DFT results

Task: estimate the BEEF-vdW result for Pb2Si3 (space group R-3m).
Answer: density of states within about 0.2 eV of the Fermi level 0.103 states/eV per atom

Task: estimate the PBEsol result for Mo2TaSi3 (space group Amm2).
Answer: density of states within about 0.2 eV of the Fermi level 0.505 states/eV per atom

Q: What does r2SCAN give for W5TiAl2 (space group P-4m2)?
A: The density of states within about 0.2 eV of the Fermi level is 0.448 states/eV per atom.

Q: What does rVV10 give for Sn3SSe5 (space group P3m1) (on the lattice of Pt3SSe5)?
A: The density of states within about 0.2 eV of the Fermi level is 0.258 states/eV per atom.

Task: estimate the LDA result for La2PSe (space group P4/mmm).
Answer: density of states within about 0.2 eV of the Fermi level 0.330 states/eV per atom, mean Fermi velocity 7.743 10⁵ m/s, shear modulus (Hill average) 47.44 GPa, Young's modulus (Hill average) 120.1 GPa, elastic constant C11 144.0 GPa and elastic constant C12 86.73 GPa

Task: estimate the rMS-RPBEl result for Ba3ZnO (space group Pm-3m).
Answer: density of states within about 0.2 eV of the Fermi level 0.961 states/eV per atom

Q: What does r2SCAN give for Ti3Si (space group Pm-3n)?
A: The density of states within about 0.2 eV of the Fermi level is 1.413 states/eV per atom.

Q: What does HISS give for Ca2Rh2Hg (space group Immm)?
A: The density of states within about 0.2 eV of the Fermi level is 0.337 states/eV per atom.

Q: What does HSE06 give for D022 VPd3 (space group I4/mmm) (+2% biaxial strain in the (001) plane, other dimensions held) (remark: doubtful: the cells may be in different spin or electronic states, so their differences needn't come from the stated change)?
A: The density of states within about 0.2 eV of the Fermi level is 0.373 states/eV per atom, the spin polarisation near the Fermi level is -16.23 %, the largest spin moment on one atom is 2.325 μB, the energy relative to the unstrained cell is -79.05 meV/atom and the mean in-plane stress, positive in tension is 1.376 GPa.

Q: What does rMS-RPBEl give for CaZnIn (space group I4/mmm)?
A: The density of states within about 0.2 eV of the Fermi level is 0.464 states/eV per atom.

Task: estimate the HSEsol result for IrCuAl2 (space group P4/mmm).
Answer: density of states within about 0.2 eV of the Fermi level 0.184 states/eV per atom and mean Fermi velocity 9.450 10⁵ m/s

Q: What does PBEsol give for SrCuO2 (space group Cmcm) (at 2.5 GPa)?
A: The density of states within about 0.2 eV of the Fermi level is 0.168 states/eV per atom.

Q: What does HSE06 give for ZrHf3CN3 (space group Amm2)?
A: The density of states within about 0.2 eV of the Fermi level is 0.235 states/eV per atom.

Q: What does r2SCAN+SOC give for NbSe (space group P63/mmc) (same cell size and shape as NbS)?
A: The density of states within about 0.2 eV of the Fermi level is 0.581 states/eV per atom and the mean Fermi velocity is 5.642 10⁵ m/s.

Q: What does MS0 give for Hf4CO3 (space group Pm-3m)?
A: The density of states within about 0.2 eV of the Fermi level is 0.418 states/eV per atom.

Q: What does rev-vdW-DF2 give for Ba2SrIn (space group P4/mmm)?
A: The density of states within about 0.2 eV of the Fermi level is 0.997 states/eV per atom, the mean Fermi velocity is 2.683 10⁵ m/s, the shear modulus (Hill average) is 9.05 GPa, the Young's modulus (Hill average) is 22.34 GPa, the elastic constant C11 is 26.61 GPa and the elastic constant C12 is 7.86 GPa.